Ag2CdGeTe4 (I-4); HSE06, with r²SCAN's spin-orbit correction; theoretical photodiode band gap 0.65 eV
P2Te2O9 (Cc); HSE06, with r²SCAN's spin-orbit correction; theoretical photodiode band gap 4.93 eV
GeSe2 (Fdd2); HSE06, with r²SCAN's spin-orbit correction; theoretical photodiode band gap 2.52 eV
MgHgZn2S4 (I-42m), wavelength: 355, thickness: 2000, diameter: 50, bias: 3, gap: HSE06, bands: semilocal, hole mobility: 130; HSE06, with r²SCAN's spin-orbit correction (remark: with an input set by hand); theoretical photodiode band gap 2.67 eV
normal spinel MgAl2O4; HSE06, without spin-orbit coupling; theoretical photodiode band gap 7.18 eV
Ge3Ir2Te3 (R-3); HSE06, with r²SCAN's spin-orbit correction; theoretical photodiode band gap 1.24 eV
rock-salt MgO; HSE06, without spin-orbit coupling; theoretical photodiode band gap 6.54 eV
Zn3TeSe2 (Imm2), wavelength: 580, thickness: 500, diameter: 5, bias: 0, gap: HSE06, bands: semilocal; HSE06, with r²SCAN's spin-orbit correction; theoretical photodiode band gap 1.86 eV
Sb2S3 (Pnma); HSE06, with r²SCAN's spin-orbit correction; theoretical photodiode band gap 1.60 eV
ZnCN2 (R-3m); HSE06, without spin-orbit coupling; theoretical photodiode band gap 3.43 eV
α-GaAsO4; HSE06, with r²SCAN's spin-orbit correction; theoretical photodiode band gap 5.41 eV
Bi4O7 (P-1); HSE06, with r²SCAN's spin-orbit correction; theoretical photodiode band gap 2.13 eV